Within HISS, the (11-20) trigonal ordered InP0.75As0.25 surface (P3m1) (film thickness 4.2 Å) is found to have an EA of 3.3 eV.